gas-phase reaction ZnH(OEt) → Zn + EtOH
functional: ωB97M(2)//PBE0-D3(BJ)
remark: not checked against measurements
activation enthalpy at 298 K (one step): 269.0 kJ/mol

the gas-phase reaction WBr4 + H2 → WHBr3 + HBr
functional: CCSD(T)//ωB97M-V
remark: not checked against measurements; oxidative addition wasn't searched
activation enthalpy at 298 K (one step, from separated reactants): 117.7 kJ/mol

gas-phase reaction Mg(NEtMe)2 + NH3 → Mg(NH2)(NEtMe) + HNEtMe
functional: ωB97M(2)//PBE0-D3(BJ)
remark: not checked against measurements; the saddle lies below the separated products; the reactants first form a complex; the barrier from the reactants' complex may be much higher
activation enthalpy at 298 K (one step, from separated reactants): -50.7 kJ/mol

gas-phase reaction Se(NEt2)2 → SeH(NEt2) + EtN=CHMe
functional: ωB97M(2)//PBE0-D3(BJ)
remark: not checked against measurements
activation enthalpy at 298 K (one step): 207.8 kJ/mol

gas-phase reaction Si(NMe2)3(NEt2) → Si(NHEt)(NMe2)3 + C2H4
functional: ωB97M-V//PBE0-D3(BJ)
remark: not checked against measurements
activation enthalpy at 298 K (one step): 283.3 kJ/mol
Gibbs energy of activation at 298 K and 1 bar (one step): 286 kJ/mol
Gibbs energy of activation at 500 K and 1 bar (one step): 287 kJ/mol
Gibbs energy of activation at 700 K and 1 bar (one step): 288 kJ/mol

the gas-phase reaction GeH4 + NH3 → GeH3(NH2) + H2
functional: r2SCAN-D4//PBE0-D3(BJ)
remark: not checked against measurements; the barrier from the reactants' complex may be much higher
activation enthalpy at 298 K (one step, from separated reactants): 198.1 kJ/mol

gas-phase reaction InEt3 + H2O → InEt2(OH) + C2H6
functional: ωB97M(2)//PBE0-D3(BJ)
remark: not checked against measurements; the barrier from the reactants' complex may be much higher
activation enthalpy at 298 K (one step, from separated reactants): 34.6 kJ/mol

gas-phase reaction Zr(NMe2)3(StBu) → Zr(NMe2)3(SH) + Me2C=CH2
functional: ωB97M-V
remark: not checked against measurements
activation enthalpy at 298 K (one step): 226.0 kJ/mol
Gibbs energy of activation at 298 K and 1 bar (one step): 220 kJ/mol
Gibbs energy of activation at 500 K and 1 bar (one step): 217 kJ/mol
Gibbs energy of activation at 700 K and 1 bar (one step): 214 kJ/mol
activation entropy at 298 K and 1 bar (one step): 20 J/(mol K)

gas-phase reaction HCOOH → H2O + CO
functional: rev-vdW-DF2//PBE0-D3(BJ)
remark: the same calculation in ωB97M-V missed its lab check on main-group barriers
activation enthalpy at 298 K (one step): 252.7 kJ/mol

gas-phase protolytic ligand exchange between WF$_{6}$ and CH$_{3}$CH(CH$_{3}$)OH forming W(CH$_{3}$CH(CH$_{3}$)O)F$_{5}$ and HF
functional: PBE0-D3(BJ)//ωB97X-D3(BJ)
remark: the same calculation in ωB97M-V missed its lab check on activation energies
activation enthalpy at 298 K (from separated reactants, singlet path): 46.5 kJ/mol

the gas-phase silylation Ti(N(CH3)2)4 + SiH4 → Ti(N(CH3)2)3(SiH3) + HN(CH3)2
functional: PW6B95-D3(BJ)//ωB97X-D3(BJ)
remark: not checked against measurements
activation enthalpy at 298 K (from separated reactants, singlet path): 114.1 kJ/mol

gas-phase protolysis Mo(CH2CHCH2)Cp(CO)2 + N2H4 → Mo(CH2CHCH2)(NH2NH)(CO)2 + CpH
functional: ωB97M-V//ωB97X-D3(BJ)
remark: this method missed its lab check on activation energies
activation enthalpy at 298 K (from separated reactants, singlet path): 146.9 kJ/mol